Computed values

Formula; Symmetry; Functional; Density-of-states mass of conduction electrons [m0]; Effective conduction band density of states (300 K) [cm⁻³]; Splitting between the lowest and second-lowest conduction bands [eV]; Effective mass of holes [m0]; m*_DOS,h [m0]; Effective density of states at the valence band edge at 300 K [cm⁻³]
Al2 Br2 S1 Se1; #8; r²SCAN+rVV10; 2.0; 7.1e+19; 0.59; 1.8; 2.9; 1.2e+20